Simulation summary

| Formula | Case | Method | Remark | Result |
|---|---|---|---|---|
| non-crystalline SiO₂ bearing 4.1 fluorine atoms per nm² | etch step (*O)3SiF + HF(g) + H2O(g) → (*O)2SiF2 + *OH + H2O(g) (HF breaking the Si-O back bond, with H2O as the proton's relay), reacting Si: initial d(Si-F) = 1.56 Å, d(Si-O) = 1.61, 1.62, 1.64 Å, 1.64 Å bond broken, 1.45 nm² supercell | r²SCAN+rVV10 | one patch of a glass that a learned potential made; one site of one small amorphous model; the surface is metastable, as it has a lower form | out-of-plane dipole change per cell at the transition state (relative to the surface before reaction, positive outwards) -0.23 e Å; dipole moment change Δμz per cell (z pointing out of the surface, after minus before the step, any volatile product removed) 0.00 e Å |
| Ge(100)-(2×1), with one F on each dimer atom | etch step (*Ge)2GeF2 + HCl(g) → (*Ge)GeClF2 + *GeH (HCl breaking the Ge-Ge back bond; once the site has reacted with 1 F2), 1.28 nm² cell | r²SCAN+rVV10 | - | out-of-plane dipole change per cell at the transition state (relative to the surface before reaction, positive outwards) 0.23 e Å; Hirshfeld partial charge on the reacting chlorine in the transition state 0.11 e; Hirshfeld partial charge on the reacting hydrogen in the transition state 0.04 e; out-of-plane dipole change per cell with the reaction products still adsorbed (relative to the surface before reaction, positive outwards) 0.13 e Å |
| clean GaN(11-20) | reaction B(C2H5)3(g) → B(C2H5)2* + C2H5* (dissociative adsorption; B(C2H5)2 goes to the N atom and C2H5 to the Ga atom) at two bonded surface atoms (bare Ga and bare N), 1.14 nm² cell | r²SCAN+rVV10 | - | surface-normal dipole of the simulation cell at the TS minus that of the surface before reaction (positive outwards) 0.31 e Å; Δμ (outward, per cell), adsorbed products minus pre-step surface 0.34 e Å |
| CH₃-Si(111) (every atop Si site bearing one CH₃) | etch step (*Si)3Si(CH3) + HCl(g) → (*Si)3SiCl + CH4(g) (HCl replacing CH3), 1.15 nm² supercell | r²SCAN+rVV10 | - | out-of-plane dipole change per cell at the transition state (relative to the surface before reaction, positive outwards) -0.55 e Å; Hirshfeld partial charge on the reacting silicon in the transition state 0.17 e; Hirshfeld partial charge on the reacting carbon in the transition state -0.13 e; Hirshfeld partial charge on the reacting chlorine in the transition state -0.32 e; Hirshfeld partial charge on the reacting hydrogen in the transition state 0.01 e; dipole moment change Δμz per cell (z pointing out of the surface, after minus before the step, any volatile product removed) -0.18 e Å |
| amorphous Si₃N₄ functionalized with NH₂ (4.3/nm²) and NH (4.3/nm²) | etch step (*N)2(*NH)SiF + HCl(g) → (*N)(*NH)SiClF + *NH (HCl breaking the Si-N back bond (to *N)), reacting Si: initial d(Si-F) = 1.61 Å, d(Si-N) = 1.70, 1.78, 1.82 Å, 1.78 Å bond broken, 1.16 nm² supercell | r²SCAN+rVV10 | its edge-sharing tetrahedra may be unusually reactive; one patch of a glass that a learned potential made; one site of one small amorphous model; the surface is metastable, as it has a lower form | out-of-plane dipole change per cell with the reaction products still adsorbed (relative to the surface before reaction, positive outwards) -0.15 e Å |